Simulation summary

| Formula | System | Theory | min. W-F Wiberg bond order (WBO) | Largest Wiberg index of any bond between tungsten and fluorine | min. Wiberg BO for W–O(oxo) | Greatest Wiberg BO of any W–oxo bond | Bond order between tungsten and coordinated OH⁻ from Wiberg analysis |
|---|---|---|---|---|---|---|---|
| [WO₂F₂(OH)₂]³⁻ trianion in the aqueous phase | spin-1/2 octahedral complex | ωB97M-V/SMD//B3LYP-D4 with no outer waters | 0.34 | 0.36 | 1.25 | 1.43 | 0.53 |